[r2SCAN] CaAu4Zn2Sn [R-3m]: N(EF) including spin-orbit coupling = 0.41 per eV per atom
[r2SCAN] Ag2Cu9La [R-3m]: reflectance at 450 nm = 54 %, reflectance at 550 nm = 57 %, reflectance at 633 nm = 64 %, reflectance at 650 nm = 66 %
[r2SCAN+SOC] C8H16CdCl4N6 [P-1]: spin splitting of the valence band = 0.00 meV, valence-band spin-splitting strength αv = 0.00 eV Å, energy separation of the spin-split conduction bands = 0.00 meV, spin-splitting coefficient α for conduction electrons = 0.00 eV Å
[r2SCAN+rVV10] UY3K3S8 [R-3m]: nearest-neighbour bond length d(U–S) = 2.72 Å, nearest-neighbour bond length d(Y–S) = 2.75 Å, nearest-neighbour bond length d(K–S) = 3.18 Å